Computed values

Q: What does DFT (PBEsol) give for the (110) surface of LaYRuCu (F-43m) (4.9 Å film)?
A: The vacuum work function is 2.8 eV.

Task: estimate the DFT (r2SCAN) result for the (110) facet of half-Heusler ScNiSb (6.4 Å slab).
Answer: vacuum work function 4.0 eV

Task: estimate the HISS result for the (010) facet of CaAgGe₂ (P2₁/m) (4.2 Å slab).
Answer: vacuum work function 4.2 eV

Task: estimate the DFT (PBEsol) result for a (100) film of Fe3Pt (about 7 Å thick, with Mo for the outermost Fe).
Answer: vacuum work function 5.0 eV

Task: estimate the HSE12s result for the (101) facet of Sr₂Pd (I4/mcm) (5.1 Å slab).
Answer: vacuum work function 2.5 eV

Q: What does DFT (r2SCAN) give for a (110)-oriented film of TiTa₂Ru₄Al (t ≈ 9 Å, outermost Al atoms replaced with Ag)?
A: The vacuum work function is 4.7 eV.

Task: estimate the DFT (PBEsol) result for the (010) facet of AuAsTe₄ (C2/m) (4.2 Å slab).
Answer: vacuum work function 4.1 eV

Task: estimate the HSEsol result for the (010) facet of TaNi₄Ga (C2/m) (3.9 Å slab).
Answer: vacuum work function 4.8 eV

Q: What does hybrid DFT (HSE06) give for the (11-20) surface of Zr4GaPN2 (P-6m2) (8.3 Å film)?
A: The vacuum work function is 3.0 eV.

Q: What does hybrid DFT (HSE06) give for a (101)-oriented film of Mg₅Zr₄ (~8 Å thick ({103} of the parent tetragonal lattice)) (remark: doubtful: this k-mesh is coarse for a metal)?
A: The vacuum work function is 3.7 eV.

Q: What does r2SCAN+SOC give for the (110) facet of Au₅Cu₂ (C2/c) (8.9 Å slab)?
A: The vacuum work function is 5.0 eV.

Task: estimate the DFT (r2SCAN) result for the (100) facet of UCuBi₂ (P4/nmm) (6.8 Å slab) (remark: not the ground state).
Answer: vacuum work function 4.0 eV

Q: What does DFT (r2SCAN) give for the (10-10) facet of RhPdAs (P-62m) (16.7 Å slab)?
A: The vacuum work function is 4.6 eV.

Q: What does hybrid DFT (HSE06) give for the (10-11) facet of Ni₂AuIn₄ (R-3m) (10.7 Å slab)?
A: The vacuum work function is 3.9 eV.

Q: What does N12 give for the (110) facet of Ta₂Nb₅ (I4/mmm) (9.3 Å slab)?
A: The vacuum work function is 4.3 eV.

Task: estimate the DFT (r2SCAN) result for the (110) facet of VRh (P4/mmm) (15.3 Å slab).
Answer: vacuum work function 4.6 eV

Task: estimate the DFT (PBEsol) result for the (11-20) facet of Ag₅Al₃ (R3m) (7.3 Å slab).
Answer: vacuum work function 4.3 eV

Task: estimate the DFT (r2SCAN) result for the (010) facet of MgCoAs (Pnma) (5.9 Å slab).
Answer: vacuum work function 4.2 eV

Task: estimate the HISS result for the (100) surface of ScZn2Ga2 (I4/mmm) (3.9 Å film).
Answer: vacuum work function 3.9 eV

Q: What does HSE03 give for a two-dimensional crystal of HfVS₂Te₂ (remark: doubtful: this k-mesh is coarse for a metal)?
A: The vacuum work function is 5.7 eV.

Q: What does DFT (PBEsol) give for the (100) facet of Ta₃Pd (Cmmm) (6.9 Å slab)?
A: The vacuum work function is 4.2 eV.

Q: What does DFT (r2SCAN) give for the (100) facet of ZrAu₂Al₂ (P4/nmm) (4.1 Å slab)?
A: The vacuum work function is 4.2 eV.

Task: estimate the WC result for the (110) facet of Au₅Zn₄Al (P4/mmm) (4.5 Å slab).
Answer: vacuum work function 4.5 eV

Q: What does HSEsol give for the (11-20) facet of V₂CGe MAX phase (7.4 Å slab)?
A: The vacuum work function is 4.1 eV.